Calculated properties

Calculations on Na3HS (Cmcm, orthorhombic) with rev-vdW-DF2 yield a ΔHf of -0.7 eV per atom.
With rev-vdW-DF2, we obtain for HgSbF3 (R3m) a volume of 22 Å³/atom.
With HSE06, we obtain for Zr(CO3)F2 (Cmm2) a net magnetic moment μ of 0.0 μB/atom.
Calculations on Hg2BaLi5 (R-3m, rhombohedral) (wavelength: 555, thickness: 10) with r²SCAN yield a CIELAB yellow-blue coordinate b* of 11, a C*ab of 13, an integrated solar absorptance A_sol of an optically flat surface of 25 %, a daylight transmittance at a film thickness of 10 nm of 49 %, a width of the energy window where the principal components of Re ε differ in sign of 0.00 eV and a reflectance difference between polarizations at 555 nm of 5 points.
With r²SCAN, we obtain for gold(I) sulfide (Au2S) (Pn-3m, cubic) (temperature: 300, carriers: holes, doping: 19) a hole POP scattering rate at 300 K (undoped crystal) of 6.0 per ps and an ε∞ (AMSET input) of 6.9.
With scattering in proportion to the density of states in r²SCAN, we obtain for Si5H3Cl (P3) (temperature: 300, doping: 20) a Seebeck coefficient at 300 K and an electron concentration of 10²⁰ cm⁻³ with a scattering rate proportional to the density of states of -214 μV K⁻¹ and a S (p = 10²⁰ cm⁻³, T = 300 K, τ⁻¹ ∝ DOS) of 156 μV K⁻¹.
Experimentally, SbI3 (R-3) has a cohesive energy of 1.73 eV per atom (heats of formation). Experimentally, SbI3 (rhombohedral, R-3) has a density of 4.92 g/cm³ (298 K). Calculations on antimony triiodide (SbI3) (R3c, rhombohedral) with r²SCAN+rVV10 yield a D_calc of 4.93 g/cm³ and a crystal binding energy relative to isolated atoms of 2.10 eV per atom.
Calculations on iodosyl trifluoride (IOF3) (P212121, orthorhombic) with HSE06 yield a calculated energy band gap of 4.8 eV.
With r²SCAN, we obtain for IrSiAs (Pmn21) a calculated energy band gap of 0.0 eV.
Calculations on chalcopyrite zinc germanium nitride with r²SCAN yield a D_calc of 6.09 g/cm³, an E_hull (compound itself excluded from the hull) of 6 meV/atom and a crystal binding energy relative to isolated atoms of 4.06 eV per atom.
Calculations on OsCaCs2H6 (Fm-3m, cubic) with r²SCAN+rVV10 yield a net magnetic moment μ of 0.0 μB/atom.
With r²SCAN+rVV10, we obtain for lithium boron nitride (Li3BN2) (C2/m, monoclinic) a calculated energy band gap of 3.6 eV.
Calculations on Zn2(NH2)Br3 (Pc) with r²SCAN+rVV10 yield a frequency of the lowest Γ-point optical mode of 42 cm^-1, a highest optical phonon frequency for q → 0 including the nonanalytic term of 3487 cm^-1 and an average frequency ω_avg of the polar lattice vibrations of 111 cm^-1.
With the learned potential PET-MAD, at its own relaxed structure and not DFT's, we obtain for Ca3BiF4 (P4/mmm) a MLIP-relaxed volume of 17.79 Å³/atom, a formation energy from a machine learning potential at its own optimized geometries of -3.441 eV per atom and a formation energy with respect to competing phases, with relaxations and energies from the same ML interatomic potential of -8 meV/atom.
Calculations on indium monosulfide (InS) (Pnma, orthorhombic) with an optimally tuned hybrid (PBE-based, with a spin-orbit correction) yield a min. direct gap minus Eg (optimally tuned hybrid DFT) of 0.05 eV.
With r²SCAN, we obtain for Au2Ti4C2N (P-3m1, trigonal) a volume of 12 Å³/atom.